Simulation summary

a mean-field microkinetic model on optB88-vdW//rev-vdW-DF2 (worse than guessing on published processes) run on thermal ALD of Pt on Pt(111) from PtF6, then CH3OH, doses: 10 Pa for 2 s then 100 Pa for 10 s, with 5 s purges (remark: this model missed its lab check; depends on steps whose barriers are unknown; no growth of Pt; that may be false, as this functional puts deposition too far uphill) finished: net Pt deposition per ALD cycle at 200 °C = 0.00 atoms/nm²
a mean-field microkinetic model on RPBE//rev-vdW-DF2 (worse than guessing on published processes) run on thermal atomic layer deposition of PtSi from sequential Pt(CH₃)₂(CO)₂ and Si₃H₈ pulses on the silicon-terminated PtSi(011) surface (lattice parameters b < a < c), doses: 10 Pa for 2 s then 100 Pa for 10 s, with 5 s purges (remark: this model missed its lab check; growth from the precursor alone may be false; the model has no sink for the precursor's carbon, so any that stays limits growth; saturation is unsure, as dense layers rebuild the surface; no growth of PtSi; that may be false, as this functional puts deposition too far uphill) finished: net Pt deposition per ALD cycle at 100 °C = 0.00 atoms/nm², net Si deposition per ALD cycle at 100 °C = 0.00 atoms/nm²